First-principles data

Q: What does r2SCAN give for ZrNiAu (Pnma)?
A: The net magnetization is 0.0 μB/atom.

Task: estimate the r2SCAN result for cubic AgSi15C16 (I-43m).
Answer: net magnetization 0.0 μB/atom